Calculated properties

PET-OMat-S (machine-learned potential) predicts that MgPb2ZnS4 (I-4) (remark: doubtful: it relaxed to a cell whose proportions differ from the given one's by over 8%; without LO-TO splitting) has a highest phonon wavenumber at q = 0 (without LO–TO splitting) of 305 cm-1.

PET-OMAD-S (machine-learned potential) predicts that MoGa2 (P6222) has a volume per atom of 17 Å³/atom.